DFT results

Compound & Space group & System & Method & Result & expt. \\
\hline
Ag$_{2}$InGaO$_{4}$ & P$\bar{3}$m1, trigonal & - & HSE06+SOC & intrinsic carrier concentration at 900 K 3.6e+15 cm⁻³ & - \\
Ti$_{3}$Ta$_{2}$Co$_{2}$ & C2/m, monoclinic & - & r2SCAN+SOC & magnetocrystalline anisotropy K 0.34 MJ/m³; magnetocrystalline anisotropy energy 0.11 meV per magnetic atom & - \\
Fe$_{3}$IrPt$_{4}$ & Pmma, orthorhombic & Ir-193 Moessbauer spectrometry & r2SCAN & Ir quadrupole splitting 0.88 mm/s; zz component of the Ir electric-field-gradient tensor in its principal axis system 4.98 ×10²¹ V/m²; EFG asymmetry (Ir) 0.98 & - \\
bismuth pentafluoride & I4/m, tetragonal & Hf incorporated on the Bi sublattice, in equilibrium with the phases into which the crystal would decompose & r2SCAN+rVV10 with HSE06 band edges & formation energy for E$_{F}$ in the middle of the band gap 2.10 eV & - \\
K$_{4}$ZnP$_{2}$ & R$\bar{3}$m, rhombohedral & - & HSE06+SOC & intrinsic carrier concentration at 900 K 5.1e+15 cm⁻³ & - \\
Mg$_{8}$Ir$_{2}$Bi & Cm, monoclinic & Ir-193 Moessbauer spectrometry & r2SCAN & Ir quadrupole splitting 1.03 mm/s; zz component of the Ir electric-field-gradient tensor in its principal axis system 5.92 ×10²¹ V/m²; EFG asymmetry (Ir) 0.90 & - \\
Fe$_{4}$Rh$_{5}$Pt & P4/mmm, tetragonal & - & r2SCAN+SOC & orbital magnetic moment of platinum with spins along c 0.122 μ_B; orbital moment per Pt atom (M ∥ a) 0.126 μ_B & - \\
La2IrCu3Sn4 & P-4m2 & - & r2SCAN & magnitude of e²qQ/h at the Ir site 216 MHz; max. NQR freq. (Ir) 108 MHz & - \\
CsMnF4 & P4/n & - & r2SCAN+SOC & orbital magnetic moment of manganese with spins along c -0.004 μ_B & - \\
NaGaCl4 & P212121 & electrons & r2SCAN+SOC & 600 K Seebeck coefficient when doped to 1e+21 carriers per cubic centimeter -32 uV/K & - \\
titanium dibromide & P$\bar{3}$m1, trigonal & - & r2SCAN0 & formation energy per atom -1.73 eV atom⁻¹ & formation enthalpy -405.4 kJ/mol, or -1.401 eV/atom (298.15 K) \\
rubidium tetrachloroaurate & C2/c, monoclinic & - & r2SCAN+rVV10 & zz component of the Au electric-field-gradient tensor in its principal axis system 3.53 ×10²¹ V/m²; EFG asymmetry (Au) 0.57 & - \\